Computed values

Crystal; Method; Remark; Result
oxygen interstitial (O_i) in low-density amorphous InGaZnO4, density 4.75 g/cc; DD-PBE0; "a learned potential made the glass; not checked against measurements; a lower hop is often missed"; standard deviation over sites of the lowest single-hop barrier (charge -2, the spare oxide ion moves on) 0.30 eV
interstitial O in amorphous In-Ga-Zn-O with an In:Ga:Zn atomic ratio of 5:1:3; HSE06 (relaxed in HSE06); "a learned potential made the glass; not checked against measurements; it may sooner change its charge at most sites; a lower hop is often missed"; "standard deviation over sites of the lowest single-hop barrier (charge -2, the spare oxide ion moves on) 0.20 eV; standard deviation over sites of the lowest single-hop barrier (charge 0, the O-O bond passes to another pair of O) 0.27 eV"
O vacancy occupied by a single H atom in amorphous In-Ga-Zn-O (In:Ga:Zn = 3:2:1); HSE06; "a learned potential made the glass; not checked against measurements; in r2SCAN it would probably ionise first at some sites"; σ over sites of the lowest single-hop barrier for metal-bonded H to hydroxyl, charge +1 0.31 eV
amorphous gallium zinc oxide (2:1 Ga:Zn) with one O replaced by F; HSE06; "a learned potential made the glass; not checked against measurements; a lower hop is often missed; one hop doesn't show how mobile it is"; SD of the lowest hop barrier over sites, F hopping at charge +1 0.36 eV
O interstitial in amorphous In-Zn-O (In:Zn = 2:1); HISS; "a learned potential made the glass; not checked against measurements; it may sooner change its charge at most sites; a lower hop is often missed"; "standard deviation over sites of the lowest single-hop barrier (charge -2, the spare oxide ion moves on) 0.40 eV; standard deviation over sites of the lowest single-hop barrier (charge 0, the O-O bond passes to another pair of O) 0.36 eV"
interstitial Cl in amorphous Ga-Zn oxide (Ga:Zn = 1:2); HSE06; "a learned potential made the glass; not checked against measurements; a lower hop is often missed; one hop doesn't show how mobile it is"; SD of the lowest hop barrier over sites, Cl hopping at charge -1 0.38 eV
H interstitial in amorphous Ga-Sn-O (Ga:Sn = 1:1); HISS; "a learned potential made the glass; not checked against measurements"; standard deviation across sites of the minimum activation energy for a single proton jump to another O, in the +1 charge state 0.30 eV
interstitial O in amorphous In-Ga-Zn-O with an In:Ga:Zn atomic ratio of 4:2:3; DD-PBE0; "a learned potential made the glass; not checked against measurements; it may sooner change its charge at most sites; a lower hop is often missed"; standard deviation over sites of the lowest single-hop barrier (charge 0, the O-O bond passes to another pair of O) 0.23 eV